DFT results

crystal, symmetry, case, theory, remark, result
Ni2MnGa, "I4/mmm, #139", under uniaxial strain of -1.5% in the [100] direction, MACE-MPA-0 (machine-learned potential), -, strain energy E_s 0.831 meV/atom; applied uniaxial stress (σ > 0 for tension) -1.453 GPa
SrCaZr2O6, "I-42m, #121", under uniaxial strain of -1% in the [001] direction, SevenNet-l3i5 (machine-learned potential), -, strain energy E_s 1.392 meV/atom; applied uniaxial stress (σ > 0 for tension) -3.225 GPa
ScInAl2O6, R3, -1% biaxial strain in the (10-10) plane, PBEsol, -, strain energy E_s 2.196 meV/atom; half-trace of the in-plane stress tensor (compression negative) -3.206 GPa
Au2Pb, "Fd-3m, #227", (110)-plane biaxial strain: +3.6%, EAM (force field), -, strain energy E_s 18.04 meV/atom; half-trace of the in-plane stress tensor (compression negative) 3.661 GPa
NbMoS4, -, "two-dimensional (2D) nanosheet, in-plane uniaxial ε = +2%, ⊥ shortest lattice translation", PET-OMAD-S (machine-learned potential), -, "strain energy E_s 3.047 meV/atom; σ_2D (uniaxial, tensile positive) 1.609 N/m"
NaSr3BiO6, R-3c, -1.2% uniaxial strain along [1-100], MACE-MPA-0 (machine-learned potential), -, strain energy E_s 0.675 meV/atom; applied uniaxial stress (σ > 0 for tension) -1.142 GPa
ordered Mg0.5Cd0.5Se, "R3m, #160", (10-10)-plane biaxial strain: +0.5%, PBEsol, -, strain energy E_s 0.273 meV/atom; half-trace of the in-plane stress tensor (compression negative) 0.332 GPa
AlBNP, "P3m1, #156", (0001)-plane biaxial strain: +2%, PW91, -, strain energy E_s 11.49 meV/atom; half-trace of the in-plane stress tensor (compression negative) 7.780 GPa
Zr3NbC4, "R-3m, #166", "uniaxially strained by +2.4% along [1-100], zero transverse strain", SevenNet-0 (machine-learned potential), -, strain energy E_s 9.236 meV/atom; applied uniaxial stress (σ > 0 for tension) 9.583 GPa
CuMnO2, P-1, +3% biaxial strain in the (001) plane, MACE-MPA-0 (machine-learned potential), -, strain energy E_s 11.47 meV/atom; half-trace of the in-plane stress tensor (compression negative) 4.824 GPa
InGaAsSb, "Pmm2, #25", (100)-plane biaxial strain: +2.4%, PBEsol, -, strain energy E_s 10.87 meV/atom; half-trace of the in-plane stress tensor (compression negative) 2.360 GPa
Na2ClBr, R-3m, -1% biaxial strain in the (10-10) plane, PBE, -, strain energy E_s 0.926 meV/atom; half-trace of the in-plane stress tensor (compression negative) -0.426 GPa
ordered Cd0.8Zn0.2Te, "Imm2, #44", (001)-plane biaxial strain: -2%, PET-OMAD-S (machine-learned potential), -, strain energy E_s 3.670 meV/atom; half-trace of the in-plane stress tensor (compression negative) -0.891 GPa
CdCl2, -, "two-dimensional (2D) nanosheet, biaxial in-plane strain ε = +1%", PW91, -, strain energy E_s 0.746 meV/atom; mean in-plane 2D stress (positive = tensile) 0.381 N/m
Sc3Ga2AlN6, "P3m1, #156", (0001)-plane biaxial strain: +3%, MACE-MPA-0 (machine-learned potential), -, strain energy E_s 13.59 meV/atom; half-trace of the in-plane stress tensor (compression negative) 5.272 GPa
ScGaB2N4, "Amm2, #38", "uniaxially strained by +1% along [010], zero transverse strain", PBEsol, -, strain energy E_s 0.985 meV/atom; applied uniaxial stress (σ > 0 for tension) 3.913 GPa
stannite CuZn2GaS4, -, under uniaxial strain of +0.75% in the [001] direction, PET-OMat-S (machine-learned potential), -, strain energy E_s 0.216 meV/atom; applied uniaxial stress (σ > 0 for tension) 0.462 GPa
TiSiO4, Pmma, +2.25% biaxial strain in the (001) plane, vdW-DF-cx, -, strain energy E_s 5.183 meV/atom; half-trace of the in-plane stress tensor (compression negative) 1.804 GPa
Ti2MoIrSi4, "Pm, #6", (001)-plane biaxial strain: -3%, PET-MAD-S 1.6 (machine-learned potential), -, strain energy E_s 18.52 meV/atom; half-trace of the in-plane stress tensor (compression negative) -6.977 GPa
ordered W0.75Mo0.25Se2, "Imm2, #44", (001)-plane biaxial strain: +0.5%, CHGNet 0.3.0+D3(BJ) (machine-learned potential), -, strain energy E_s 0.296 meV/atom; half-trace of the in-plane stress tensor (compression negative) 0.504 GPa
LuF3, "P-3c1, #165", under uniaxial strain of +1.2% in the [0001] direction, PBEsol, doubtful, strain energy E_s 0.902 meV/atom
TaW2, "Fmmm, #69", (001)-plane biaxial strain: -1.2%, EAM (force field), -, strain energy E_s 7.218 meV/atom; half-trace of the in-plane stress tensor (compression negative) -5.998 GPa
PbSn4S5, "I4/mmm, #139", "(001)-plane biaxial strain: +1.5%, cell clamped out of plane", r2SCAN, -, strain energy E_s 5.258 meV/atom; half-trace of the in-plane stress tensor (compression negative) 2.212 GPa
Pb2NbZrO6, "P4/mmm, #123", (001)-plane biaxial strain: +2%, CHGNet 0.3.0 (machine-learned potential), -, strain energy E_s 10.68 meV/atom; half-trace of the in-plane stress tensor (compression negative) 5.430 GPa
VSe2, "P-3m1, #164", strained +4.5% in shear between [11-20] and [1-100], PBE+D3(BJ), doubtful, strain energy E_s 6.601 meV/atom
Rb4NCl, "C2/m, #12", (001)-plane biaxial strain: -3.6%, PBEsol, -, strain energy E_s 3.954 meV/atom; half-trace of the in-plane stress tensor (compression negative) -0.389 GPa
InGaSSe, P3m1, -2.4% biaxial strain in the (0001) plane, PBE+D3(BJ), -, strain energy E_s 9.388 meV/atom; half-trace of the in-plane stress tensor (compression negative) -2.560 GPa
Sr2CaO3, P-3m1, -1.2% biaxial strain in the (0001) plane, SevenNet-0 (machine-learned potential), -, strain energy E_s 2.629 meV/atom; half-trace of the in-plane stress tensor (compression negative) -2.155 GPa
Co2SiO4, "Fd-3m, #227", (001)-plane biaxial strain: +3%, rigid-ion Morse (force field), -, strain energy E_s 14.01 meV/atom; half-trace of the in-plane stress tensor (compression negative) 7.216 GPa
VCrMo2N4, "P-3m1, #164", (0001)-plane biaxial strain: -3.6%, SevenNet-0 (machine-learned potential), -, strain energy E_s 64.08 meV/atom; half-trace of the in-plane stress tensor (compression negative) -32.63 GPa
TiTaW6, "Pmmm, #47", (001)-plane biaxial strain: +0.8%, PET-MAD-S 1.6 (machine-learned potential), -, strain energy E_s 2.213 meV/atom; half-trace of the in-plane stress tensor (compression negative) 2.673 GPa
FeCoB2, "Pmn2_1, #31", under uniaxial strain of -3% in the [010] direction, CHGNet 0.3.0 (machine-learned potential), -, strain energy E_s 3.005 meV/atom; applied uniaxial stress (σ > 0 for tension) -3.985 GPa